First-principles data

compound & space group & system & method & remark & result \\
\hline
baddeleyite (zirconia) & - & point defect $\mathrm{Mn_{Zr}}$, net magnetization 1 μB (q = +2), 2 μB (q = +1) & r²SCAN & the spin is unsure; may be a broken-symmetry spin state; one charge would lose its carrier to a band; the host also self-traps holes; such energies were too low in their lab check & vertical photoionization energy (hole release from charge +2) 0.49 eV \\
gas-phase proton-transfer reaction TaBr$_4$I + HI → TaBr$_3$I$_2$ + HBr & - & - & PW6B95-D3(BJ)//ωB97X-D3(BJ) & the same calculation in ωB97M-V missed its lab check on activation energies & activation enthalpy at 298 K (from separated reactants, singlet path) 12.2 kJ/mol \\
reaction Co(tmeda)Cl2* → Co(tmeda)Cl* + Cl* on Co/Si-terminated CoSi(100) precovered with 2.6 N(CH3)2 per nm² & - & 1.56 nm² cell, tmeda: tetramethylethylenediamine & rev-vdW-DF2 & this method missed its lab check on clean surfaces' barriers; no saddle was found on the path & energy of the proposed path's top less that on the clean surface, both relative to the gas 1.55 eV \\
amorphous Ga-Zn oxide (Ga:Zn = 1:1) & - & O atom (of a hydroxyl; neighbours Zn at 2.01 Å (which has 3 O), Ga at 2.03 Å (4 O), Zn at 2.07 Å (4 O); H at 1.015 Å; 1.01 Å from the defect) at interstitial H (charge -1; as a hydroxyl; nearest metals Zn at 2.4 Å, Zn at 2.5 Å, Ga at 2.6 Å, Zn at 2.7 Å and Ga at 2.9 Å) & HSE06 on r2SCAN geometries & such values missed their lab check; a learned potential made the glass; metals trap two of the electrons & quadrupole coupling C_Q of ¹⁷O -3.73 MHz; field-gradient asymmetry η 0.35 \\
amorphous Ga-Zn mixed oxide with a molar Ga-to-Zn ratio of 1:5 & - & Zn atom (bonded to 4 O; 3.22 Å from the defect) at an O vacancy (charge 0; the missing O was bonded to 1 Ga and 3 Zn; nearest metals Zn at 1.5 Å, Zn at 1.6 Å, Zn at 1.6 Å, Ga at 2.6 Å and Zn at 3.2 Å) & HSE06 on r2SCAN geometries & such values missed their lab check; a learned potential made the glass & quadrupole coupling C_Q of ⁶⁷Zn 38.9 MHz \\
diffusion of the interstitial B along the (112)[1-10] symmetric tilt grain boundary in θ-CuAl2 & - & - & GGA-PBEsol & not checked against measurements & segregation energy from the same defect in bulk CuAl2 (negative if bound) -0.06 eV \\
solid Fe(C5H6ClO2)3 (C5H6ClO2 has SMILES CC(=O)C(Cl)=C(C)[O-]) & - & molecular crystal, space group C2/c, Z = 2 in the primitive cell & rev-vdW-DF2 & this method missed its lab check on differences between like compounds; this functional's sublimation energies depend on the pseudopotentials & static sublimation energy (no vibrations) 153.1 kJ/mol; sublimation enthalpy at 298 K (estimated as the static energy minus 2RT) 148.1 kJ/mol; energy to separate the crystal into unrelaxed molecules 161.3 kJ/mol; energy change of a free molecule on relaxing from its shape in the crystal -8.2 kJ/mol \\
reaction Hf(CH3)2(Cp)* → Hf(CH3)2* + (Cp)* on Si-terminated HfSi(210) (axes b < c < a) & - & - & RPBE//rev-vdW-DF2 & this method puts whole depositions too far uphill & reaction energy (each species adsorbed separately) 0.76 eV \\
Co (cobalt) & No. 194 & isolated 1.1 nm thick (11-20) slab, 9-monolayer film, J ∥ [0001], 300 K & r2SCAN on rescaled PBEsol geometries & not checked against measurements; a lower magnetic state may have been missed & ballistic conductance per width (Fermi level shifted by -0.2 eV) 14.2 G₀/nm; ballistic conductance per width (Fermi level shifted by -0.1 eV) 14.8 G₀/nm; ballistic conductance per width (Fermi level shifted by +0.1 eV) 14.4 G₀/nm; ballistic conductance per width (Fermi level shifted by +0.2 eV) 16.0 G₀/nm \\
reaction Ir(cod)(Cp)* → Ir(cyclo[CCH2CH2CHCHCH2CH2CH])(Cp)* + H* on Ir(211) precovered with 1.6 (Cp) per nm² & - & 1.82 nm² cell, cod: 1,5-cyclooctadiene & RPBE//rev-vdW-DF2 & an adsorbate's ring lies on the surface, and has nearly left its metal; the barrier may be far too high, as the path may not begin at the reactant's lowest pose; the reactant is unbound in this method, so this means little & activation barrier from the adsorbed reactant 0.89 eV \\
V$_2$N (divanadium nitride) & No. 162 & chromium diffusing by the vacancy mechanism, substitutional on the V site, paired with a V vacancy, chemical potentials limited by the elemental phases or spontaneous vacancy formation, competing compounds neglected & r²SCAN & this method missed its lab check; diffusion in real samples may be far faster & activation energy of diffusion with equilibrium vacancies (V-rich) 5.02 eV; activation energy of diffusion with equilibrium vacancies (N-rich) 3.38 eV \\
monoclinic HfO2 & P21/c & Sn on Hf's site next to interstitial H, net spin 0 μB at charge -1 and 1 μB at charge -2, in a metastable form at charge -2 & r²SCAN & one charge is never the lowest (negative U); the pair isn't bound at some charges; such energies were too low in their lab check & vertical photoionization energy (electron release from charge -2) 1.34 eV \\